At the HISS level, NaNiCl3 (R-3) (remark: without LO-TO splitting) shows a highest zone-center phonon of 270 cm-1.

At the PET-OMat-S+D3(BJ) (machine-learned potential) level, MgZn₆Se₆Te (R3m, No. 160) (remark: without LO-TO splitting) shows a highest zone-center phonon of 343 cm-1.

At the GGA-PBEsol level, LaSc₂AlN₄ (Pmmm, No. 47) (remark: without LO-TO splitting) shows a highest zone-center phonon of 628 cm-1.

According to SevenNet-l3i5 (machine-learned potential), BaGeTeO6 (P-6c2) (remark: without LO-TO splitting) has a highest zone-center phonon of 690 cm-1.

At the GGA-PBEsol level, Ba₃Mg₂As₄ (C2/m, No. 12) (remark: without LO-TO splitting) shows a highest zone-center phonon of 267 cm-1.

At the HSE level, La₃YO (Pm3̄m, No. 221) (under 1 GPa pressure) (remark: without LO-TO splitting) shows a highest zone-center phonon of 274 cm-1.

According to r²SCAN, ordered BeTe₀.₇₅Se₀.₂₅ (Amm2, No. 38) (+2% (010) biaxial strain) (remark: without LO-TO splitting) has a highest zone-center phonon of 506 cm-1.

According to GGA-PBEsol, Ba2AuSb (R-3m) (remark: without LO-TO splitting) has a highest zone-center phonon of 103 cm-1.

At the r²SCAN level, FePdPt₂ (P4/mmm, No. 123) (under uniaxial strain of +0.75% in the [110] direction) (remark: without LO-TO splitting) shows a highest zone-center phonon of 215 cm-1.

At the MACE-MPA-0 (machine-learned potential) level, ordered In₁.₅Ga₀.₅O₃ (R3, No. 146) (remark: without LO-TO splitting) shows a highest zone-center phonon of 585 cm-1.

At the GGA-PBEsol level, ordered Sc₀.₆In₀.₄N (I4/mmm, No. 139) (remark: without LO-TO splitting) shows a highest zone-center phonon of 611 cm-1.

According to PET-OMat-S (machine-learned potential), ordered Mg₀.₂Cd₀.₈Te (I4̄m2, No. 119) (-3% biaxial strain in (001), no Poisson relaxation) (remark: without LO-TO splitting) has a highest zone-center phonon of 279 cm-1.